Computed values

Compound; Space group; System; Functional; Remark; Result
(10-11) SnGe2 surface; P-3m1; 10.5 Å film with H-terminated surfaces; AM05; -; DOS near EF (about ±0.2 eV) 0.040 states/eV per atom
(110) L21 TiCo2Sn surface; -; 6.4 Å thin film; DFT-PBE; -; "DOS near EF (about ±0.2 eV) 0.666 states/eV per atom; electron spin polarization in an energy window around EF -1.45 %; highest spin magnetic moment among all atomic sites 0.321 μB"
(001) PbBi surface; Fm-3m; 9.6 Å thin film; WC; doubtful; DOS near EF (about ±0.2 eV) 0.743 states/eV per atom
(10-10) Zr2NbN3 surface; P-3m1; 5.6 Å thin film; DFT-PBE; -; DOS near EF (about ±0.2 eV) 0.680 states/eV per atom
(001) rock-salt hafnium nitride surface; -; 6.8 Å thin film; DFT-PBE; -; DOS near EF (about ±0.2 eV) 0.339 states/eV per atom
(100) MoGeSi surface; Pnma; 12.4 Å thin film; DFT-PBE; -; DOS near EF (about ±0.2 eV) 0.428 states/eV per atom
(110) V2CN surface; P4/mmm; 6.2 Å thin film; DFT-PBE; -; DOS near EF (about ±0.2 eV) 0.898 states/eV per atom
hcp silver; -; -; DFT-PBEsol; -; DOS near EF (about ±0.2 eV) 0.289 states/eV per atom
(110) L10 NiFe surface; -; 8.7 Å thin film; DFT (LDA); -; "DOS near EF (about ±0.2 eV) 0.939 states/eV per atom; electron spin polarization in an energy window around EF -39.10 %; highest spin magnetic moment among all atomic sites 2.849 μB"
(100) NiCu5 surface; C2/m; 8.2 Å thin film; optB88-vdW; -; DOS near EF (about ±0.2 eV) 0.455 states/eV per atom
(111) L12-ordered Au3Cu surface; -; 9.2 Å thin film; SCAN; -; DOS near EF (about ±0.2 eV) 0.229 states/eV per atom
Ni2Ge; Pnma; (001) surface, 14.6 Å film; DFT-PBEsol; -; DOS near EF (about ±0.2 eV) 0.543 states/eV per atom